DFT results

Q: What does HSE06 hybrid DFT give for rhombohedral AlSiS (R-3m, rhombohedral)?
A: The minimum direct CB1–CB2 splitting near the CBM (HSE06, up to 5 eV) is 0.32 eV and the limited electron m*_DOS (HSE06) is 1.69 m0.